DFT results

Within r²SCAN+rVV10, a neutral lithium interstitial (Li(i)) in Mg4HfSnO8 [F-43m] (supercell of 28 atoms) (remark: doubtful) is found to have a net spin magnetic moment per cell of 0.111 μ_B and a maximum atom-resolved spin moment of 0.028 μ_B. Within r2SCAN meta-GGA, a neutral vacant vanadium site (Va(V)) in VCrB2 [Amm2] (28-atom host supercell, chemical potentials taken from the elemental phases) is found to have an E_form of 3.70 eV. Within rev-vdW-DF2, a sheet of WMoSTe3 [P21/m] (1 layer) (remark: doubtful) is found to have an IP of 5.37 eV. Within HSE06 hybrid DFT, a neutral nitrogen self-interstitial (N(i)) in Ca2HfTaN4 [P2/m] (32-atom host supercell, chemical potentials taken from the elemental phases) (remark: doubtful: it includes the strain energy of another functional's geometry) is found to have an E_form of 2.70 eV. A neutral F vacancy in BaMnZnF6 [P312] (27-atom cell) was studied in TASK, where its net spin magnetic moment per cell equals 14 μ_B and its maximum atom-resolved spin moment equals 4.698 μ_B. BaGa4Al3 [P4/mmm] was studied in HSE06 hybrid DFT, where its DOS near E_F (about ±0.4 eV) equals 0.243 states/eV per atom. Within HSE06 hybrid DFT, Ca3Co4Ga2 [C2/m] is found to have a total magnetic moment per atom of 0.67 μB per atom. Within r²SCAN+SOC, a neutral vacant arsenic site (VAs) (8-fold site) in CsZn4As3 [P4/mmm] (32-atom host supercell, chemical potentials taken from the elemental phases) is found to have an E_form of 1.88 eV. Within GGA-PBEsol, substitutional phosphorus on the oxygen site (PO) in B8 baria (substituted fraction x = 1/24) (remark: doubtful) is found to have a calculated width of the largest electronic gap close to E_F of 1.181 eV. As measured, undoped BaO (rocksalt, Fm-3m) has a band gap of 4.0 eV. Within HSE06 hybrid DFT, BaAg2GaSn [P4/nmm] is found to have a DOS near E_F (about ±0.4 eV) of 0.376 states/eV per atom. Pd3Te8 [R-3] was studied in r²SCAN+SOC, where its DOS near E_F (about ±0.4 eV) equals 0.507 states/eV per atom. Within PET-OMat-S (machine-learned potential), VAlO3 [P21/m] (remark: not the ground state) is found to have a Voigt–Reuss–Hill shear modulus of 72.05 GPa, an isotropic Young's modulus in the Voigt–Reuss–Hill (VRH) scheme of 182.9 GPa, a polycrystalline Poisson's ratio ν (Hill average) of 0.269, an aggregate compressional wave velocity V_P of 7.852 km s⁻¹, a v_t (polycrystal) of 4.413 km s⁻¹ and an elastic Debye temperature θ_D of 651.4 K. The (100) surface plane of IrPt4Pd3 [I4/mmm] (7.8 Å thin film) was studied in r2SCAN meta-GGA, where its work function equals 5.41 eV. Substitutional bismuth on the antimony site (BiSb) (8-fold site) in RbSb [P21/c] (substituted fraction x = 1/16) was studied in MS-PBEl (remark: doubtful: it includes the strain energy of another functional's geometry), where its substitution energy E_sub equals 0.20 eV. The (110) surface of Ag2Cu3F8 [C2/m] (15.3 Å film) was studied in PBEsol+U (remark: doubtful: it includes the strain energy of another functional's geometry), where its surface energy γ equals -0.15 J m-2. L21 ScAg2In was studied in r2SCAN meta-GGA, where its DOS near E_F (about ±0.4 eV) equals 0.370 states/eV per atom. The (001) surface plane of Ba2Ca3Ag2 [C2/m] (8.8 Å thin film) was studied in r2SCAN meta-GGA, where its work function equals 2.76 eV. A (001)-cut slab of Rh4Pd (roughly 14 Å in thickness, a {110} face of the cubic parent, outermost rhodium substituted with cobalt) was studied in GGA-PBEsol, where its average nearest-neighbour interatomic distance equals 2.546 angstrom, its separation of the outermost nuclei along the surface normal equals 11.63 angstrom and its substituent–host NN distance in the slab equals 2.466 angstrom. A nanosheet of AlAsSiS [P3m1] (2 monolayers) was studied in HSE06+D3, where its effective mass of electrons equals 0.67 m₀. Within HSE06 hybrid DFT, substitutional phosphorus on the selenium site (PSe) (next to 2 Pb and 4 Sn) in PbSnSe2 [P-1] (substituted fraction x = 1/12) is found to have a calculated gap between the highest occupied and lowest unoccupied levels of 0.000 eV. Within HSE06 hybrid DFT, a (101) film of Ta3B2 (about 9 Å thick) is found to have a calculated E_gap of 0.00 eV. Within GAM, a nanosheet of Hf3Pt2Se10 [C2/m] (1L nanosheet) is found to have an effective mass of electrons of 0.59 m₀. Within HSE06 hybrid DFT, YScVAsO8 [I-4m2] is found to have a calculated density of 4.309 g/cm^3, an average nearest-neighbour interatomic distance of 1.783 angstrom, a unit cell dimension a of 6.952 angstrom, a lattice parameter c of 6.183 angstrom, a mean separation ⟨d⟩ between yttrium and its 8 closest neighbors of 2.325 angstrom and a mean separation ⟨d⟩ between scandium and its 8 closest neighbors of 2.280 angstrom. The (100) surface plane of WV2IrO8 [Imm2] (9.8 Å thin film) was studied in HSE06 hybrid DFT (remark: doubtful: it includes the strain energy of another functional's geometry), where its surface energy γ equals 1.16 J m-2.